Simulation summary

Formula; Case; Functional; Remark; log10 of the Pt(111)/SiO2 uptake rate ratio at 350 °C
bare Pt(111) versus amorphous SiO2 with 4.1 OH per nm²; initial uptake of bis(cyclopentadienyl)dihydridomolybdenum with no inhibitor, precursor at 10 Pa; transition-state theory on r²SCAN+rVV10 (no better than guessing on published processes); "this method missed its lab check on sticking probabilities; first steps on ideal surfaces, not a film's selectivity; one patch of a glass that a learned potential made; the slab has a lower form; this approach missed its lab check on selectivity; uptake on Pt(111) may be too high; uptake on SiO2 may be too high"; 6.5